compound & system & method & remark & stable charge with the Fermi level at the VBM of amorphous InGaZnO4 [e] & stable charge with the Fermi level at the CBM of amorphous InGaZnO4 [e] \\
\hline
Zn substituting for Hf near the a-HfO2/a-InGaZnO4 interface & a-HfO2 side, 5.5 Å from interface 2, site with 7 O nearest neighbors & HISS & one site in one model; shallow levels aren't counted & 0.00 & -2 \\